Simulation summary

optB88-vdW gives an AsPSr<sub>2</sub>Zn(110) slab (space group No. 36) (16.3 Å slab) an electron affinity (EA) of 2.32 eV.

DFT-PBEsol gives an ordered Si<sub>0.5</sub>Ge<sub>0.5</sub>(010) slab (space group No. 58) (H-capped slab of thickness 11.8 Å) an electron affinity (EA) of 3.57 eV.